Calculated properties

monoclinic HfO2 (P21/c), In on Hf's site next to interstitial H, charge -1, spin 1/2, about C1 symmetry, nucleus: Hf with 7 O at 2.10 to 2.24 Å and 1 H at 2.38 Å, with the most spin | r2SCAN on HSE06 geometries (remark: hardly checked against measurements for such a metal; this charge is never the stable one; the orbital term is left out, and may be large; the isotropic part lacks core polarization) | isotropic ¹⁷⁷Hf hyperfine coupling a: -16.4 MHz | axial ¹⁷⁷Hf hyperfine coupling b (A∥ = a + 2b): 5.49 MHz
HfZrO4 (Pc), Ta on Hf's site, polar orthorhombic phase, Hf and Zr in alternate (001) planes, charge -2, spin 1/2, about C1 symmetry, nucleus: Hf with 7 O at 2.06 to 2.44 Å, 3.13 Å from the atom with the most spin | DD-PBE0 on HSE06 geometries (remark: hardly checked against measurements for such a metal; this charge is never the stable one; the isotropic part lacks core polarization) | isotropic ¹⁷⁷Hf hyperfine coupling a: 23.8 MHz | axial ¹⁷⁷Hf hyperfine coupling b (A∥ = a + 2b): 3.93 MHz